First-principles data

Calculations on the Au$_{Ti}$ defect in titanium carbide [Fm$\bar{3}$m, No. 225] (rich limits from the elemental reference phases or the onset of spontaneous vacancy formation, neglecting secondary compound phases) with PBEsol on r2SCAN geometries (remark: not checked against measurements) yield a solution energy (Ti-rich, Au from bulk Au) of 5.72 eV and a solution energy (C-rich, Au from bulk Au) of 5.05 eV.

Calculations on an additional potassium atom in an a-C:H matrix with 36 atomic percent hydrogen (charge 0 e, most stable site in each amorphous cell, cell-averaged) with r²SCAN (remark: not checked against measurements; the glass is a bond-switching model; the glass settled further in some cells; charge or spin leaves the guest in some cells; an electronic state is unsure) yield a solution energy (against bulk K) of 0.09 eV and a solution energy (against a free K atom) of -0.76 eV.

With r2SCAN on r2SCAN+rVV10 geometries, we obtain for one N2 molecule in amorphous ZrO2 (at one cell's lowest site, centred 0.74 Å from the nearest atom of the undisturbed glass, closest contact N to Zr 2.43 Å) (remark: not checked against measurements; a learned potential made the glass; bonds of the glass change; for the intact gas, which may also react with the glass) a solution energy (from the free gas, negative if bound) of 1.97 eV.

Calculations on one Xe atom in phosphosilicate glass with one P to eight Si (modelled as Si32P4O74) (at one cell's lowest site, centred 3 Å from the nearest atom of the undisturbed glass, closest contact Xe to O 3.25 Å) with rev-vdW-DF2 on r2SCAN+rVV10 geometries (remark: not checked against measurements; the glass is a bond-switching model; bonds of the glass change; counted from a lower form of the glass) yield a solution energy (from the free gas, negative if bound) of -0.02 eV.

With DD-PBE0 on r2SCAN geometries, we obtain for an extra Zn atom in hydrogenated amorphous silicon nitride (SiN:H) with 20% H (charge 0, mean over cells' lowest sites) (remark: not checked against measurements; the glass is a bond-switching model; the guest binds to a flaw of the glass in some cells) a solution energy (against a free Zn atom) of -0.23 eV.

Calculations on O trapped at a vacancy of C in WC [P-6m2] (O next to 6 W and 8 C, including the vacancy's formation, O taken from H2O with release of H2, removed C referred to the pure element) with PBEsol on rescaled r2SCAN geometries (remark: not checked against measurements) yield a solution energy (without zero-point energy) of 0.71 eV and a solution energy (with zero-point energy from r2SCAN) of 0.50 eV.

Calculations on O bound to the Nb vacancy in niobium trialuminide [I4/mmm, No. 139] (O neighboring 4 Al, incl. Nb vacancy formation, μ_O from H$_{2}$O with H$_{2}$ as product, μ_Nb from pure Nb) with r²SCAN (remark: not checked against measurements) yield a solution energy (without zero-point energy) of 1.75 eV and a solution energy (with zero-point energy) of 1.50 eV.

Calculations on an interstitial metal atom, La, in a-SiN:H with hydrogen concentration of 20 at.% (charge state +3, E$_{F}$ at midgap, averaged over the lowest-energy site of each cell) with r²SCAN (remark: not checked against measurements; the glass is a bond-switching model; the guest binds to a flaw of the glass in some cells) yield a solution energy (against bulk La) of -0.37 eV and a solution energy (against a free La atom) of -4.30 eV.